Calculated properties

Formula, Space group, Case, Method, Density of states within about 0.4 eV of the Fermi level [states/eV per atom]
TaW4MoN6, P3m1, "neutral Ta vacancy, 48-atom cell", PBEsol, 0.591